First-principles data

scalar-relativistic ωB97M-V gives an isolated Ar⁰–Rh⁰ atom pair (ΔE = E_pair − ΣE_atom, lowest electronic state identified) (remark: not checked against measurements) an interaction energy (0.25 Å apart) of 8605.0 eV, an interaction energy (0.3 Å apart) of 5721.5 eV, an interaction energy (0.35 Å apart) of 3951.5 eV, an interaction energy (0.4 Å apart) of 2745.4 eV, an interaction energy (0.45 Å apart) of 1969.9 eV and an interaction energy (0.5 Å apart) of 1453.1 eV.

HSE06 hybrid DFT gives oxygen vacancy in low-density amorphous InGaZnO₄ (4.75 g/cm³) (model 5 (168 atoms/cell)) (remark: a learned potential made the glass; not checked against measurements; the RPA puts such levels lower in energy) a transition level below conduction band (+2/0, between each charge's most stable site) of 0.20 eV.

harmonic transition-state theory on rev-vdW-DF2 predicts that the loss of one O atom from adsorbed OSiO to the Mo(321) surface, leaving SiO* and O* (remark: this method missed its lab check on barriers) has a log10 of the forward rate constant in s⁻¹ (200 °C) of 10.1, a log10 of the forward rate constant in s⁻¹ (300 °C) of 10.6, a log10 of the forward rate constant in s⁻¹ (400 °C) of 11.0 and a log10 of the backward rate constant in s⁻¹ (300 °C, per site at unit coverages) of 3.0.

r2SCAN meta-GGA gives the fcc Cu(111) / fcc Rh(111) interface (stacking from bottom to top, 13:12 coincidence cell, strain ≤ 1.1%, close-packed rows rotated by 16° from one crystal to the next) (remark: an idealized interface) an interlayer spacing (between the lower Cu and the upper Rh) of 2.25 Å and a shortest Cu-Rh distance (between the lower Cu and the upper Rh) of 2.44 Å.

HSE06 hybrid DFT predicts that interstitial Na in t-hafnium dioxide has a distance from the Na atom to its nearest neighbour, O (charge +1) of 2.18 Å.

r2SCAN+rVV10 predicts that a free-standing (111) film of 3 cation layers cut from polar orthorhombic (Pca21) Hf0.5Zr0.5O2 (polar axis c, Hf and Zr in alternate planes, with 4 H2O taken up on each face and 1 × (H⁺ taken off on the positive face and H⁺ added on the negative face) per 45 Å² cell) (remark: not checked against measurements) has a mean bond length of O bound to 3 cations (at the polarization's negative face) of 2.12 Å, a mean Bader charge of O bound to 3 cations (at the polarization's negative face) of -1.32 e, a mean bond length of O bound to 4 cations (at the polarization's negative face) of 2.18 Å, a mean Bader charge of O bound to 4 cations (at the polarization's negative face) of -1.33 e, a mean bond length of OH bound to 1 cation (at the polarization's negative face) of 2.19 Å and a mean Bader charge of OH bound to 1 cation (at the polarization's negative face) of -0.70 e.

r2SCAN on r2SCAN+rVV10 geometries gives a free-standing (01-12) film of 8 cation layers cut from α (corundum, R-3c) Al2O3 (indexed on a 4.8 × 4.8 × 13.0 Å cell, with 1 HCl taken up on each face per 24 Å² cell) (remark: not checked against measurements) a surface energy (mean of both faces, relative to the crystal and free HCl at 0 K) of 0.72 J/m², an energy relative to the bulk α (corundum, R-3c) phase and free HCl at 0 K of 136.8 meV per cation and an energy change from the bare film (per HCl taken up, negative if favorable) of -1.869 eV.

r2SCAN + Boltzmann transport with a constant mean free path gives YPdGa [#62] (r2SCAN-relaxed structure, b < a < c) (remark: this method missed its lab check; the bands' parts of the mean Hall coefficient nearly cancel, so unequal scattering could change even its sign) an apparent carrier density from the size of the mean Hall coefficient at 295 K of 5.75 ×10²² cm⁻³ and a Hall mobility at 295 K per nm of mean free path of 0.687 cm²/(V s).

r2SCAN meta-GGA predicts that a free-standing 0.64 nm thick (100) film of titanium mononitride (TiN) [#225] (slab of 3 atomic layers, ordered F adlayer (5.6 atoms/nm²) on the top surface) (remark: this method missed its lab check on elements' work functions) has a work function (mean of the top and bottom faces) of 4.12 eV.

r2SCAN meta-GGA gives an O atom (bonded to 2 In and 2 Ga at 1.88 to 2.40 Å) in amorphous In-Ga-Zn oxide (In:Ga:Zn = 2:2:1) (defect-free, quenched sample 4) (remark: such values missed their lab check; a learned potential made the glass; the sign means little, as η is near 1) a quadrupole coupling C_Q of ¹⁷O of 1.36 MHz and a field-gradient asymmetry η of 0.91.

a collision-limit estimate on ωB97M(2)//PBE0-D3(BJ) predicts that the gas-phase reaction ZrF2Cl2 → ZrFCl2 + F (remark: not checked against measurements) has a log10 of an upper bound on the high-pressure rate constant in s⁻¹ (200 °C) of -52.7, a log10 of an upper bound on the high-pressure rate constant in s⁻¹ (300 °C) of -40.5 and a log10 of an upper bound on the high-pressure rate constant in s⁻¹ (400 °C) of -32.0.

ωB97M-V//ωB97X-D3(BJ) predicts that the fragmentation of gaseous WFCl₅⁺ to WCl₅⁺ and a neutral F atom (remark: not checked against measurements) has a dissociation energy at 0 K of 2.12 eV.

DFT (PBEsol) gives BiScO₃ crystallized in a perovskite lattice (equilibrium R3c lattice, pseudocubic axes a, b, c from shortest to longest) (remark: not checked against measurements; the cell is polar, so this may be a frozen ferroelectric's response) an ionic polarization from formal charges of 71.8 μC/cm².

RPBE//rev-vdW-DF2 gives an adlayer of atomic P on Ru(0001) (1.02 nm² cell) a mean formation energy per adsorbate (1.0 per nm², against PH3(g) and H2(g)) of -1.78 eV, a mean formation energy per adsorbate (3.9 per nm², against PH3(g) and H2(g)) of -1.70 eV, a mean formation energy per adsorbate (5.9 per nm², against PH3(g) and H2(g)) of -1.55 eV, a mean formation energy per adsorbate (7.9 per nm², against PH3(g) and H2(g)) of -1.50 eV, a mean formation energy per adsorbate (9.8 per nm², against PH3(g) and H2(g)) of -1.36 eV and a mean formation energy per adsorbate (11.8 per nm², against PH3(g) and H2(g)) of -1.19 eV.

r2SCAN+rVV10 predicts that the reaction C4H9S* + H2 → BuSH + H* at a full inhibitor layer of butanethiol (bound by BuSH + OH* → C4H9S* + H2O; 5.6 per nm²) on Cu₂O(100) model of the Cu native oxide, with 5.6 bridging OH sites per nm² (supercell area of 1.43 nm²) (remark: this method missed its lab check on layers' densities and losses; a higher saddle may lie on the way) has a transition-state energy (relative to the separated reactants) of 1.68 eV and a largest barrier from a minimum on the path itself of 1.25 eV.

r2SCAN meta-GGA gives interstitial H (charge +1) in indium gallium oxide (amorphous, 2 In per 1 Ga) (remark: not checked against measurements; a learned potential made the glass; without the cell's charged background, about 0.2 eV higher per unit of positive charge; with the core hole its sign may differ; some sites include a lasting rearrangement of the glass) an initial-state O 1s binding-energy shift (averaged over the O other than a hydroxyl's within 4 Å of the defect, relative to the same atoms without it, mean over 8 sites) of 0.06 eV, an initial-state O 1s binding-energy shift (averaged over the O other than a hydroxyl's within 4 Å of the defect, relative to the same atoms without it, lowest of 8 sites) of -0.04 eV and an initial-state O 1s binding-energy shift (averaged over the O other than a hydroxyl's within 4 Å of the defect, relative to the same atoms without it, highest of 8 sites) of 0.15 eV.